First-principles data

Li1 Zr1 (space group P4/nmm)
functional: r2SCAN
average DOS within approximately ±0.2 eV of the Fermi level: 0.798 states/eV per atom
Fermi-surface average of vF: 2.625 10⁵ m/s

Al2 Se1 Te1, Bi dopant on a Se site in a sheet, on 1 of 9 sublattice sites
functional: PBEsol
net spin magnetisation per cell: 1 Bohr magnetons
largest single-site spin moment (m_max): 0.217 Bohr magnetons

(110)-oriented beta-Zn2V2O7 surface (space group C2/m), 10.1-Å-thick slab
functional: r2SCAN
conduction band minimum below the vacuum level: 5.19 eV

Ga1 In1 O3 (space group R32), Hg dopant on a Ga site, on 1 of 8 sublattice sites
functional: PBEsol
unit-cell parameter a: 5.325 angstrom
cell length c: 14.04 angstrom
doped-site bond distance d_avg, averaged over the 6 nearest neighbours: 2.274 angstrom
atomic volume change ΔΩ/Ω0: 2.495 %

CdZnO2 (space group Pmc21), (010) surface, 6.1 Å film
functional: PBE
conduction band minimum below the vacuum level: 4.89 eV

Ru2CoCuAl8 (space group P4/mmm)
functional: PBE
average DOS within approximately ±0.4 eV of the Fermi level: 0.387 states/eV per atom
GH: 67.71 GPa
E_VRH: 170.6 GPa
highest Γ-point phonon frequency of the simulation cell: 441.1 cm⁻¹

YInAlN3 (space group P3m1), Ti substituting for Al, 1 in 9
functional: PW91+U
remark: doubtful
net spin magnetisation per cell: 0.491 Bohr magnetons
largest single-site spin moment (m_max): 0.291 Bohr magnetons

Ba2ZrTiO6 (space group Amm2)
functional: SevenNet-0 (machine-learned potential)
average volume per atom: 14.6 Å³/atom

trirutile-type Li2TiF6, Bi dopant on a Ti site, on 1 of 4 sublattice sites
functional: PBE
ΔE_sub: 7.44 eV

(110)-oriented B3 AlP surface, 7.7-Å-thick slab
functional: PBEsol
conduction band minimum below the vacuum level: 4.49 eV

(110)-oriented Mg1 O1 surface (space group F-43m), 21.2-Å-thick slab
functional: revPBE
remark: doubtful: it includes the strain energy of another functional's geometry
surface energy σ: 1.24 J/m²
experiment: Mg1 O1 (Fm-3m): mean surface energy = 1 J/m² (298 K, in vacuum or inert gas)

C1 La1 Lu1 O1 (space group R3m)
functional: PBEsol
unit-cell parameter a: 3.552 angstrom
cell length c: 17.60 angstrom
D_calc: 8.857 g/cm³
mean nearest-neighbour (NN) spacing: 2.453 angstrom
shortest interatomic distance d_min: 2.412 angstrom